Computed values

gold monosulfide (AuS), (10-10)-oriented slab, ≈10 Å thick, S → Te substitution at the outermost S sites / revPBE / work function 4.93 eV
nickel (Ni), (110) face, film thickness 8.7 Å / GGA-PBEsol / work function 4.22 eV; vs observed: work function = 5.04 eV (fcc, single crystal, (110) face, photoemission)
strontium boride (SrB6) (Pm-3m, #221), (110) face, film thickness 11.8 Å / r²SCAN / work function 4.89 eV; vs observed: SrB6 (Pm-3m): work function = 2.67 eV (Richardson constant 0.14 A/cm2K2)
BaBiSr (Imm2, #44), (010) face, film thickness 5.3 Å / GGA-PBE / work function 2.07 eV
Ni6SiSe2 (I4mm), (100) surface, 7.1 Å film / GGA-PBE / work function 4.55 eV
Mn3Pt (P63/mmc, #194), (10-10) face, film thickness 8.9 Å / GGA-PBE (remark: doubtful) / work function 4.61 eV
CoPt2Ni3, (100) film, about 13 Å thick (on the ordered crystal's own axes), with Pd for the outermost Pt / GGA-PBE / work function 4.87 eV
C3PbSi3Sn, neutral antisite Sn on the Pb sublattice (SnPb) in a sheet, calculated in a cell of 32 atoms / r²SCAN (remark: doubtful) / work function 4.11 eV
ScTaC2 (R-3m), (11-20) surface, 7.9 Å film / GGA-PBEsol / work function 3.94 eV
diarsenic triselenide (As2Se3), I incorporated on the Se sublattice (ISe) (site 1 of 3) in a sheet, 16.7% I-doped / GGA-PBEsol (remark: doubtful) / work function 4.43 eV
Ge2MoSi4W2 (C2, #5), (001) face, film thickness 20.1 Å / GGA-PBE / work function 4.38 eV
C2HfNb (P4/mmm, #123), (110) face, film thickness 6.8 Å / GGA-PBEsol / work function 3.44 eV
AuPd, (001)-oriented slab, t_film ≈ 12 Å, surface ∥ parent {111}_cubic / r²SCAN / work function 5.26 eV
PbS2SeSn, 2D sheet / GGA-PBE (remark: doubtful) / work function 6.34 eV
Hf3Sc (P63/mmc, #194), (0001) face, film thickness 10.1 Å / rVV10 / work function 4.41 eV
Al5Mg (C2/m, #12), (010) face, film thickness 8.8 Å / GGA-PBEsol / work function 3.70 eV